First-principles data

With r2SCAN+rVV10, we obtain for a vacuum-separated ZrO₂ (001) slab containing 8 cation planes and constructed from the non-centrosymmetric orthorhombic structure (space group Pca2_1) (polar axis c, with 2 H2O taken up on each face per 27 Å² cell, faces named by its polarization as cut) (remark: not checked against measurements; the film left that phase as it relaxed, and what it became depends on the search) a relative change in interlayer spacing from the bulk value for cation layers 7 and 8 (layer 1 at the positive face of the polarisation) of 11.4 %.